## FeSi (space group Pm-3m), +2% biaxial strain in the (110) plane
CHGNet 0.3.0 (machine-learned potential) results
lowest optical phonon at the zone centre (negative if imaginary): -78.49 cm⁻¹

## orthorhombic KNa<sub>2</sub>P (potassium sodium phosphide) (space group Pmmn, orthorhombic), (001) biaxial strain, ε = +1.5%
LDA results
lowest optical phonon at the zone centre (negative if imaginary): 49.65 cm⁻¹

## W2TaMo3 (space group Cmm2)
PET-OMAD-S (machine-learned potential) results
lowest optical phonon at the zone centre (negative if imaginary): 59.42 cm⁻¹

## monoclinic Na<sub>2</sub>Ga<sub>2</sub>OSe<sub>3</sub> (space group C2, monoclinic), +1% [010] uniaxial strain
PBEsol results
lowest optical phonon at the zone centre (negative if imaginary): 58.14 cm⁻¹
mean electronic relative permittivity: 5.343
long-wavelength refractive index (mean over directions): 2.312

## orthorhombic WRuCoPt intermetallic (space group Pmmm, orthorhombic)
r²SCAN results
lowest optical phonon at the zone centre (negative if imaginary): 67.58 cm⁻¹

## K4TeSe (space group P4/mmm), on the lattice of Rb4TeSe
HISS+SOC results
lowest optical phonon at the zone centre (negative if imaginary): 51.05 cm⁻¹

## monoclinic In<sub>3</sub>GaN<sub>2</sub>As<sub>2</sub> (space group Cm, monoclinic), (010) biaxial strain, ε = +0.5%
PBEsol results
lowest optical phonon at the zone centre (negative if imaginary): 43.85 cm⁻¹

## trigonal TlBiCl<sub>6</sub> (thallium bismuth chloride) (space group P312, trigonal)
r2SCAN+D3(BJ) results
lowest optical phonon at the zone centre (negative if imaginary): 30.41 cm⁻¹

## monoclinic Ni<sub>4</sub>TeS<sub>3</sub> (space group Pm, monoclinic), +1.5% [100] uniaxial strain
rVV10 results
lowest optical phonon at the zone centre (negative if imaginary): 70.87 cm⁻¹

## tetragonal Zr<sub>3</sub>Sc<sub>3</sub>Ru<sub>2</sub>Pd<sub>4</sub> intermetallic (space group I4/mmm, tetragonal), (110) biaxial strain, ε = +1.6%
r²SCAN results
lowest optical phonon at the zone centre (negative if imaginary): 59.57 cm⁻¹

## tetragonal Hg<sub>2</sub>SnSiAs<sub>4</sub> (space group I-4, tetragonal)
LDA results
lowest optical phonon at the zone centre (negative if imaginary): 26.07 cm⁻¹

## orthorhombic SrCuO<sub>2</sub> (strontium copper oxide) (space group Cmcm, orthorhombic)
PBEsol results
lowest optical phonon at the zone centre (negative if imaginary): 82.97 cm⁻¹